crystal, system, theory, remark, result
the aqueous cleavage of the Si-O bond of SiF3-OSi(OH)3 (a cluster model of SiO2) by water, "1 further explicit water, in pure water, associative path", ωB97M-V/C-PCM//B3LYP-D4, this method missed its lab check, "ΔG(TS4) vs. separated reactants (Si–O cleavage, 25 °C) 40.0 kJ/mol; G_rel of the product complex (25 °C, reference: infinitely separated reactants) 29.3 kJ/mol"
ceria (CeO₂), "substitutional Sc on the Ce site, net magnetization 3 μB (q = +2), 2 μB (q = +1)", DD-r²SCAN, the same atoms are lower as another defect; from an extrapolated curve; such values missed their lab check, "lattice relaxation energy in charge state +2, starting from the relaxed structure of charge state +1 0.90 eV; Huang–Rhys factor S for relaxation in charge state +2 from the geometry of charge state +1 26"
zinc blende AlN co-doped with 25% Sr and 25% Ge on the cation sites, "zero stress, one Al₂₄Sr₁₂Ge₁₂N₄₈ special quasirandom structure (SQS)", r2SCAN, not checked against measurements, unit-cell dimension a 4.683 Å
"In-Ga-Zn oxide (amorphous, 5:1:6 metal atomic ratio)", "Zn atom (with a share of the trapped electrons; neighbours O at 1.93, 2.08 and 2.13 Å; nearest metal Zn at 2.46 Å; 1.64 Å from the defect) at an O vacancy with one H 2.7 Å away (charge -1; as H on metal; the missing O was bonded to 1 In and 3 Zn; the metals nearest to the vacant site are Zn at 1.6 Å, Zn at 1.8 Å, In at 2.0 Å, Zn at 2.2 Å and Zn at 3.1 Å)", r²SCAN ΔSCF, "not checked against measurements; a learned potential made the glass; it may ionize in a larger cell; metals trap two of the electrons, and in HSE06 such forms are almost never as stable as charge +1; without the cell's charged background, about 0.2 eV higher per unit of positive charge", Zn 2p core-level shift (CLS) from the mean Zn binding energy in the pristine film -0.22 eV
alpha-quartz SiO₂, "complex of substitutional Ga on the Si site and substitutional P on the Si site, lowest-energy structure taken separately for each charge", HSEsol, not checked against measurements, "P_min (q = 0), lowest principal value of the elastic dipole tensor P_ij (P > 0 for expansion) -3.0 eV; intermediate principal elastic dipole component, charge 0 (sign convention: positive = expansive) -0.6 eV; largest eigenvalue of the defect force-dipole tensor at charge 0 (positive when the defect expands the lattice) 3.7 eV"
antipolar Pbca phase of HfO₂ with 6.25% Ti substitution on the cation sublattice, "epitaxially strained to the (001) plane of the polar phase at +2% biaxial strain, in its own lowest-energy orientation, single Hf₃₀Ti₂O₆₄ SQS", LDA, not checked against measurements, energy relative to the polar orthorhombic Pca2_1 film -24.1 meV per formula unit
Al(CH₃)₂Cl* dissociation to Al(CH₃)₂* + Cl* on the (100) face of Al-terminated RuAl carrying 2.5 acetylacetonate per nm², "1.61 nm² cell, acac: acetylacetonate", harmonic transition-state theory on r²SCAN+rVV10//rev-vdW-DF2, "the same calculation in rev-vdW-DF2 missed its lab check on clean surfaces' barriers; the saddle has no imaginary mode on a rigid slab; may be too fast, as any rise to the separated fragments isn't counted", log10 of the forward rate constant in s⁻¹ at 200 °C 1.8; log10 of the forward rate constant in s⁻¹ at 300 °C 3.6; log10 of the forward rate constant in s⁻¹ at 400 °C 4.8
product-side complex on the gas-phase silylation pathway from InF₃ + SiHCl₃ to In(SiCl₃)F₂ + HF, singlet state, ωB97X-D3(BJ), -, r(H–F) for the bond made in the reaction 0.99 Å; Mayer bond order of the new H–F bond made by the reaction 0.76